r2SCAN+rVV10 predicts that SnCrTe3 [#11] has a formation energy of -0.32 eV/atom.
r2SCAN+rVV10 gives Bi5SrO9 [#1] a formation energy of -1.49 eV/atom.
r2SCAN meta-GGA predicts that Ni3Rh3Se8 [R-3m] has a formation energy of -0.46 eV/atom.
r2SCAN meta-GGA gives Cu3Ni2 [#166] a formation energy of 0.03 eV/atom.
r2SCAN meta-GGA predicts that 2H-TaLiSe2 has a formation energy of -1.15 eV/atom.
r2SCAN meta-GGA gives LuAg5F8 [I-4] a formation energy of -2.08 eV/atom.
r2SCAN+rVV10 predicts that C17H16N2O5 [Cc] has a formation energy of -0.15 eV/atom.
r2SCAN meta-GGA gives GaWFe2 [#225] a formation energy of 0.03 eV/atom.
r2SCAN meta-GGA predicts that Zn3Pr [#62] has a formation energy of -0.36 eV/atom.
r2SCAN meta-GGA gives Rh3Bi [Pm-3m] a formation energy of -0.01 eV/atom.
r2SCAN+rVV10 gives InBiCl6 [#5] a formation energy of -1.33 eV/atom.
r2SCAN meta-GGA predicts that Ag2Mg9La [#141] has a formation energy of -0.15 eV/atom.
r2SCAN meta-GGA predicts that V3Ti3Sb2 [#155] has a formation energy of -0.33 eV/atom.
r2SCAN+rVV10 gives ThLa2K3S6 [#12] a formation energy of -2.11 eV/atom.
r2SCAN meta-GGA gives Zn4Sc3Ca [#123] a formation energy of -0.33 eV/atom.
r2SCAN meta-GGA predicts that ThEuF6 [#67] has a formation energy of -4.29 eV/atom.